With HSE06, we obtain for As_N in YAl₃N₄ (Cm) (an ordered alloy, on the 2a site with 4 Al neighbours at a mean 2.02 Å) (remark: a lower state may be missing; a charge may not be stable; the carriers may be the host's own; the host's gap may be too narrow) a transition level above valence band (+4/+3) of 0.07 eV and a transition level below conduction band (+4/+3) of 3.67 eV.
Calculations on Mo on B's site in Al7BN8 (Cm) (an ordered alloy) with DD-RSH-CAM (remark: less sure for a partly filled d or f shell; the carriers may be the host's own; a charge may not be stable) yield a transition level above valence band (-1/-3) of 5.56 eV and a transition level below conduction band (-1/-3) of 0.36 eV.
With rev-vdW-DF2, we obtain for B_S point defect in suspended monolayer 1T-HfS₂ (remark: a shallow level, mostly set by the cell's size; depends on the cell's size; such values missed their lab check) a transition level above valence band (+1/0) of 0.98 eV, a transition level below conduction band (+1/0) of 0.24 eV and a transition level relative to the vacuum level (+1/0) of -5.54 eV.
With dielectric-dependent range-separated hybrid r2SCAN, we obtain for O on B's site beside a vacancy of N in free-standing monolayer h-BN (remark: an unsure charge correction; such values missed their lab check) a transition level above valence band (-1/-2) of 7.95 eV and a transition level relative to the vacuum level (-1/-2) of 0.11 eV.
Calculations on Cl adatom on free-standing monolayer 2H-WS₂ with dielectric-dependent range-separated hybrid r2SCAN (remark: such values missed their lab check) yield a transition level above valence band (+1/0) of 0.49 eV, a transition level below conduction band (+1/0) of 2.44 eV, a transition level relative to the vacuum level (+1/0) of -5.95 eV, a transition level above valence band (0/-1) of 1.61 eV, a transition level below conduction band (0/-1) of 1.31 eV and a transition level relative to the vacuum level (0/-1) of -4.82 eV.
Calculations on the Sn_Si–Cᵢ center in c-Si (in its lowest form at each charge) with HSE06 yield a transition level above valence band (+1/0) of 0.31 eV, a pressure coefficient of the transition level's height above the valence band (+1/0) of -7 meV/GPa and a pressure coefficient of the transition level's depth below the conduction band (+1/0) of -10 meV/GPa.
Calculations on the H-adatom-decorated vanadium-on-W defect in unsupported monolayer WSe₂ (2H phase) with HSE06 (remark: the carrier is lower when delocalised; the same atoms are lower as another defect; such values missed their lab check) yield a transition level above valence band (+1/0) of -0.26 eV, a transition level below conduction band (+1/0) of 2.34 eV and a transition level relative to the vacuum level (+1/0) of -5.74 eV.
With HSEsol, we obtain for the Va_Ca–Hᵢ center in fluorite CaF₂ (in its lowest form at each charge) (remark: not checked against measurements) a transition level above valence band (0/-1) of 1.48 eV, a pressure coefficient of the transition level's height above the valence band (0/-1) of 30 meV/GPa and a pressure coefficient of the transition level's depth below the conduction band (0/-1) of 39 meV/GPa.
Calculations on the nitrogen-on-oxygen substitutional defect in amorphous indium-gallium-zinc oxide (In:Ga:Zn molar ratio of 2:1:3) (at an O site originally bonded to Ga at 1.86 Å, Zn at 1.99 Å, Zn at 2.07 Å, In at 2.24 Å) with HSE06 (remark: a learned potential made the glass; not checked against measurements, and a related check on crystals missed; one site in one model) yield a transition level above valence band (+1/-1) of 1.03 eV.
Calculations on Ge_Si in α-quartz SiO₂ (P3₂21) (net spin 0 μB at charge 0 and 1 μB at charge -1) with r2SCAN (remark: the same atoms are lower as another defect; this method missed its lab check) yield a transition level above valence band (0/-1) of 6.18 eV and a transition level below conduction band (0/-1) of 0.43 eV.
Calculations on Ti adatom on freestanding monolayer 1T-PtS₂ with r2SCAN+rVV10 (remark: the same atoms are lower as another defect; one charge is never the lowest in HSE06 (negative U); such values missed their lab check) yield a transition level above valence band (+1/0) of 0.24 eV, a transition level below conduction band (+1/0) of 1.82 eV and a transition level relative to the vacuum level (+1/0) of -6.44 eV.
Calculations on the F_O–Hᵢ center in monoclinic HfO₂ (on the O site with 3 Hf neighbours at a mean 2.08 Å, net spin 1 μB at charge +1 and 0 μB at charge 0, in a metastable form at charge +1) with DD-r2SCAN (remark: one charge is never the lowest (negative U)) yield a transition level above valence band (+1/0) of 2.69 eV and a transition level below conduction band (+1/0) of 3.89 eV.
Calculations on Ti_La in hexagonal La₂O₃ with r2SCAN with HSE06 band edges (remark: less sure for a partly filled d or f shell; r2SCAN misplaces the host's 4f levels; the host's gap may be too narrow; this method missed its lab check) yield a transition level above valence band (+1/0) of 4.24 eV and a transition level below conduction band (+1/0) of 1.04 eV.
With DD-r2SCAN, we obtain for Va_O in sapphire (Al₂O₃) (net spin 1 μB at charge +1 and 0 μB at charge 0) a transition level above valence band (+1/0) of 5.29 eV and a transition level below conduction band (+1/0) of 4.85 eV.
With r2SCAN, we obtain for Rh_Si in 3C-SiC (in its lowest form at each charge) (remark: not checked against measurements) a transition level above valence band (+1/0) of 1.38 eV, a pressure coefficient of the transition level's height above the valence band (+1/0) of 4 meV/GPa and a pressure coefficient of the transition level's depth below the conduction band (+1/0) of -7 meV/GPa.
Calculations on the Al_Ga–Oᵢ center in InGaZnO₄ (P2/m) (with its cations ordered, in its lowest form at each charge) with HSE06 (remark: not checked against measurements) yield a transition level above valence band (+1/0) of 0.80 eV, a pressure coefficient of the transition level's height above the valence band (+1/0) of -25 meV/GPa and a pressure coefficient of the transition level's depth below the conduction band (+1/0) of 48 meV/GPa.
With r2SCAN+rVV10 on r2SCAN geometries, we obtain for Ni_i in amorphous Al₂O₃ (mean over cells' lowest sites) (remark: not checked against measurements; a learned potential made the glass) a transition level above valence band (+2/+1) of 2.00 eV, a transition level above valence band (+1/0) of 3.15 eV and a transition level above valence band (0/-1) of 3.99 eV.
With r2SCAN+rVV10 with spin–orbit coupling, we obtain for a single fluorine atom adsorbed on a suspended SnO monolayer (remark: one charge is never the lowest in HSE06 (negative U); such values missed their lab check) a transition level above valence band (+1/0) of 1.34 eV, a transition level below conduction band (+1/0) of 2.07 eV, a transition level relative to the vacuum level (+1/0) of -4.52 eV, a transition level above valence band (0/-1) of 0.90 eV, a transition level below conduction band (0/-1) of 2.51 eV and a transition level relative to the vacuum level (0/-1) of -4.96 eV.
With HSE06, we obtain for a vacancy of O next to interstitial H in bixbyite In2O3 (Ia-3) (net spin 1 μB at charge +2 and 0 μB at charge +1, in a metastable form at charge +1) (remark: one charge is never the lowest (negative U); the pair isn't bound at some charges) a transition level above valence band (+2/+1) of 2.42 eV and a transition level below conduction band (+2/+1) of 0.18 eV.
Calculations on the Li_Zn–Va_O center in wurtzite ZnO (P6₃mc) (in its lowest form at each charge) with r2SCAN (remark: not checked against measurements) yield a transition level above valence band (+1/-1) of 1.25 eV, a pressure coefficient of the transition level's height above the valence band (+1/-1) of -60 meV/GPa and a pressure coefficient of the transition level's depth below the conduction band (+1/-1) of 71 meV/GPa.
Calculations on a-SiOC with 9% C and no H, with a single Al interstitial (mean over cells' lowest sites) with r2SCAN (remark: not checked against measurements; the glass is a bond-switching model) yield a transition level above valence band (+3/+1) of 1.36 eV and a transition level above valence band (+1/0) of 2.81 eV.
Calculations on La_Ga in zinc-blende GaSb (F-43m) with HSE06 (remark: an unsure finite-size correction; not converged with the cell's size; spin-orbit coupling matters here, and is left out; less sure for a partly filled d or f shell; a charge may not be stable) yield a transition level above valence band (+2/0) of 0.11 eV and a transition level below conduction band (+2/0) of 0.77 eV.
Calculations on O_Si in beta-MoSi₂ with r2SCAN with HSE06 band edges + a hydrogenic model with r2SCAN's band mass (remark: an unsure finite-size correction; a charge may not be stable; a less sure level; this method missed its lab check) yield a transition level above valence band (-1/-2) of 0.01 eV and a transition level below conduction band (-1/-2) of 0.53 eV.
With HSE06, we obtain for B on O's site in YAG (Y3Al5O12) (Ia-3d) (remark: an unsure finite-size correction; the host's gap may be too narrow) a transition level above valence band (+5/+3) of 2.92 eV and a transition level below conduction band (+5/+3) of 3.38 eV.